At the v2-sregTM level, a selenium substitutional on oxygen (Se_O) (site 1 of 4) in tetragonal Nb7BaO9 in No. 123 (1 in 18) shows a density of states within about 0.4 eV of the Fermi level of 0.261 states/eV per atom.